First-principles data

According to PBEsol, trigonal Ga2NAs (P3m1) has a density of states N(E) averaged over approximately EF ± 0.2 eV of 0.141 states/eV per atom. According to r2SCAN, tetragonal PtCu2Al3 (P4/mmm) has a density of states N(E) averaged over approximately EF ± 0.2 eV of 0.249 states/eV per atom.